DFT results

At the r2SCAN+rVV10 level, a perovskite SrTiO3 supercell of 8 formula units with 1 Sr replaced by Bi and another 1 by Na (lowest arrangement found, stress-free, space group P1) (remark: not checked against measurements; functionals give different space groups) shows a CN_eff(Na) of 10.2, a maximum deviation of sodium from its ideal crystallographic position of 0.13 Å, an average Bi bond length of 2.441 Å, a shortest Bi bond length of 2.229 Å, a CN_eff(Bi) of 6.4 and a maximum deviation of bismuth from its ideal crystallographic position of 0.42 Å.